We ran PBEsol on Au substituting for Li in LiAl (lithium aluminide) (I4₁/amd) (biaxial ε_∥ = -0.75% on (001), doping level 1/16) and found that its lattice parameter a is 4.436 Å, its c lattice constant is 6.391 Å, its mean dopant-site bond length (CN = 8) is 2.712 Å and its lattice volume change on a per-atom basis is 0.217 %. When Co substituting for In (next to 1 Ga and 3 Se) in In₂Ga₂SSe₃ (P3m1) (1/8 substitution) is calculated with PBE+D3(BJ), the lattice parameter a is 3.857 Å, the c lattice constant is 15.79 Å, the mean dopant-site bond length (CN = 4) is 2.342 Å and the lattice volume change on a per-atom basis is -2.444 %. We ran PBE on TaMoPt₄Si₆ (Pm) and found that its lattice parameter a is 5.532 Å, its unit-cell parameter b is 3.555 Å and its c lattice constant is 9.292 Å. We ran PBE on TiIrO4 (Pmmm) and found that its lattice parameter a is 3.082 Å, its unit-cell parameter b is 6.451 Å and its c lattice constant is 6.535 Å. We ran PBEsol on MnFe₂Co₂ (C2/m) and found that its lattice parameter a is 8.870 Å, its unit-cell parameter b is 2.784 Å, its c lattice constant is 6.264 Å, its calculated density is 8.589 g/cm³, its mean nearest-neighbor separation is 2.417 Å and its β (conventional cell) is 134.7 degrees. When HfZr2N3 (P-3m1) is calculated with PBEsol, the lattice parameter a is 3.201 Å, the c lattice constant is 7.877 Å, the calculated density is 9.574 g/cm³, the mean nearest-neighbor separation is 2.251 Å and the shortest interatomic distance is 2.237 Å. When chalcopyrite MgSnAs₂ is calculated with PBEsol, the lattice parameter a is 6.087 Å and the c lattice constant is 11.90 Å. When Y₃AlN₄ (P4̄3m) is calculated with r2SCAN, the lattice parameter a is 5.041 Å.